Task: estimate the PBEsol result for HgTe [F-43m] (+1.5% shear strain between [110] and [001]).
Answer: mean distance to the nearest neighbour 2.817 Å, shortest distance from Te to its first shell of neighbours 2.817 Å and longest distance from Te to its first shell of neighbours 2.821 Å

Task: estimate the LDA result for O9Ta2Zn4 [P-3c1] (ε_biax = +3% in the (10-10) plane, all other strains zero) (remark: doubtful: the result may have an error that comes from the set-up or the analysis).
Answer: mean distance to the nearest neighbour 1.951 Å

Task: estimate the PBE result for Pb2ZrTiO6 [Pmm2] (-2.25% biaxial strain in the (100) plane, other dimensions held).
Answer: mean distance to the nearest neighbour 2.053 Å, shortest distance from Pb to its first shell of neighbours 2.398 Å and longest distance from Pb to its first shell of neighbours 2.629 Å

Task: estimate the PBEsol result for MgPbS2 [P-4m2] (constrained to the MgHgS2 lattice).
Answer: mean distance to the nearest neighbour 2.421 Å and mean distance from the Pb site to its 4 nearest neighbours 2.683 Å

Q: What does PBEsol give for FePd6Pt [P4/mmm] (constrained to the FePtNi6 lattice)?
A: The mean distance to the nearest neighbour is 2.476 Å and the mean distance from the Pd site to its 12 nearest neighbours is 2.511 Å.

Q: What does PBE give for berlinite AlO4P [P3_221] (under +6.75% shear between [0001] and [11-20])?
A: The mean distance to the nearest neighbour is 1.571 Å, the shortest distance from P to its first shell of neighbours is 1.530 Å and the longest distance from P to its first shell of neighbours is 1.545 Å.

Task: estimate the r2SCAN result for a sheet of NbWReS6 (+1.2% biaxial strain in its plane).
Answer: mean distance to the nearest neighbour 2.413 Å, height between the outermost atoms 3.160 Å, shortest distance from S to its first shell of neighbours 2.387 Å and longest distance from S to its first shell of neighbours 2.463 Å

Task: estimate the r2SCAN result for a sheet of Nb2PdS3Se3 (isotropic in-plane strain of +1.2%).
Answer: mean distance to the nearest neighbour 2.453 Å, height between the outermost atoms 3.459 Å, shortest distance from Se to its first shell of neighbours 2.462 Å and longest distance from Se to its first shell of neighbours 3.379 Å

Task: estimate the PBEsol result for C2In2Mn3Re3 [P4mm] (ε_biax = +1% in the (110) plane, all other strains zero) (remark: not the ground state).
Answer: mean distance to the nearest neighbour 2.157 Å, shortest distance from Mn to its first shell of neighbours 1.902 Å and longest distance from Mn to its first shell of neighbours 2.029 Å

Q: What does PBE give for Cd3Mg2STe4 [Cm] (uniaxial ε_[010] = -2.4%, ε⊥ = 0)?
A: The mean distance to the nearest neighbour is 2.695 Å, the shortest distance from Cd to its first shell of neighbours is 2.587 Å and the longest distance from Cd to its first shell of neighbours is 2.850 Å.

Q: What does PBEsol give for CuMn3Zn4 [Cmmm] (under +3.6% shear between [010] and [001])?
A: The mean distance to the nearest neighbour is 2.563 Å, the shortest distance from Cu to its first shell of neighbours is 2.549 Å and the longest distance from Cu to its first shell of neighbours is 2.782 Å.

Task: estimate the r2SCAN result for Ge2SiC [P-4m2] (+2% biaxial strain in the (100) plane, other dimensions held).
Answer: mean distance to the nearest neighbour 2.174 Å, shortest distance from Ge to its first shell of neighbours 2.109 Å and longest distance from Ge to its first shell of neighbours 2.355 Å

Q: What does PBEsol give for HfNTi [Pmn2_1] (ε_biax = +2.4% in the (010) plane, all other strains zero)?
A: The mean distance to the nearest neighbour is 2.155 Å, the shortest distance from Hf to its first shell of neighbours is 2.221 Å and the longest distance from Hf to its first shell of neighbours is 2.236 Å.

Task: estimate the PBE result for CdSn2O5 [Cmcm] (on the lattice of ZnSn2O5).
Answer: mean distance to the nearest neighbour 2.037 Å and mean distance from the Cd site to its 6 nearest neighbours 2.262 Å

Q: What does PBE give for a sheet of BrTl (isotropic in-plane strain of +0.8%)?
A: The mean distance to the nearest neighbour is 3.128 Å, the height between the outermost atoms is 3.292 Å, the shortest distance from Br to its first shell of neighbours is 3.128 Å and the longest distance from Br to its first shell of neighbours is 3.385 Å.

Q: What does PBE give for BaGaGeH [P3m1] (biaxially strained by +4.5% in the (11-20) plane) (remark: doubtful)?
A: The mean distance to the nearest neighbour is 2.195 Å, the shortest distance from Ga to its first shell of neighbours is 1.778 Å and the longest distance from Ga to its first shell of neighbours is 1.778 Å.

Q: What does PBEsol give for NiO [P4_2/mnm] (constrained to the ZnO lattice)?
A: The mean distance to the nearest neighbour is 1.954 Å and the mean distance from the Ni site to its 4 nearest neighbours is 1.975 Å.

Q: What does PBEsol give for a sheet of BiSbTe3 (+1.5% uniaxial strain in its plane, at right angles to a shortest lattice vector, other dimensions held)?
A: The mean distance to the nearest neighbour is 3.024 Å, the height between the outermost atoms is 7.397 Å, the shortest distance from Te to its first shell of neighbours is 2.963 Å and the longest distance from Te to its first shell of neighbours is 3.206 Å.

Q: What does PBE give for InAlBN3 [P3m1] (on the lattice of GaAlBN3)?
A: The mean distance to the nearest neighbour is 1.708 Å and the mean distance from the In site to its 4 nearest neighbours is 2.013 Å.

Q: What does PBE give for AsBaCo2O8Sb [R3] (constrained to the BaCo2AsPO8 lattice)?
A: The mean distance to the nearest neighbour is 1.921 Å and the mean distance from the Sb site to its 4 nearest neighbours is 1.908 Å.

Task: estimate the PBE result for BrClH4MgO2 [Cm] (constrained to the H4MnO2BrCl lattice).
Answer: mean distance to the nearest neighbour 1.412 Å and mean distance from the Mg site to its 2 nearest neighbours 2.056 Å

Task: estimate the PBEsol result for Ge2Si3Sn [P3m1] (ε_biax = +3.6% in the (0001) plane, all other strains zero).
Answer: mean distance to the nearest neighbour 2.470 Å, shortest distance from Si to its first shell of neighbours 2.428 Å and longest distance from Si to its first shell of neighbours 2.631 Å

Q: What does PBE give for Br12Cs4InNb [R-3m] (uniaxial ε_[11-20] = +1.6%, ε⊥ = 0)?
A: The mean distance to the nearest neighbour is 2.864 Å, the shortest distance from Br to its first shell of neighbours is 2.546 Å and the longest distance from Br to its first shell of neighbours is 2.737 Å.

Q: What does r2SCAN give for tetragonal O2Zr (remark: doubtful)?
A: The mean distance to the nearest neighbour is 2.074 Å.

Task: estimate the PBEsol result for Co3Fe2Ni3 [P4mm] (uniaxial ε_[001] = +1%, ε⊥ = 0).
Answer: mean distance to the nearest neighbour 2.462 Å, shortest distance from Fe to its first shell of neighbours 2.455 Å and longest distance from Fe to its first shell of neighbours 2.497 Å

Task: estimate the PBE+D3(BJ) result for S3Sb4Te3 [C2/m] (ε_biax = +1.5% in the (100) plane, all other strains zero).
Answer: mean distance to the nearest neighbour 2.783 Å, shortest distance from Sb to its first shell of neighbours 2.606 Å and longest distance from Sb to its first shell of neighbours 3.071 Å

Task: estimate the PBE result for AlGa2N3 [Cc] (ε_biax = -3% in the (001) plane, all other strains zero).
Answer: mean distance to the nearest neighbour 1.882 Å, shortest distance from Al to its first shell of neighbours 1.858 Å and longest distance from Al to its first shell of neighbours 1.884 Å

Q: What does r2SCAN give for CuAu-ordered GaInSb2 (under +1.8% shear between [100] and [001])?
A: The mean distance to the nearest neighbour is 2.712 Å, the shortest distance from Ga to its first shell of neighbours is 2.677 Å and the longest distance from Ga to its first shell of neighbours is 2.697 Å.

Q: What does PBEsol give for As2Ga5P3 [Imm2] (constrained to the In5P3As2 lattice)?
A: The mean distance to the nearest neighbour is 2.548 Å and the mean distance from the Ga site to its 4 nearest neighbours is 2.581 Å.

Task: estimate the PBEsol result for a sheet of CdCl2.
Answer: mean distance to the nearest neighbour 2.624 Å, height between the outermost atoms 2.863 Å, lattice constant a 3.810 Å and mean distance from the Cd site to its 6 nearest neighbours 2.624 Å

Task: estimate the PBEsol result for BiGaGeSe4 [I-4m2] (constrained to the GeBiSbSe4 lattice).
Answer: mean distance to the nearest neighbour 2.652 Å and mean distance from the Ga site to its 6 nearest neighbours 2.743 Å

Task: estimate the r2SCAN+rVV10 result for Ga3N2Sb [P3m1] (ε_biax = +2.25% in the (0001) plane, all other strains zero).
Answer: mean distance to the nearest neighbour 2.090 Å, shortest distance from N to its first shell of neighbours 1.949 Å and longest distance from N to its first shell of neighbours 1.992 Å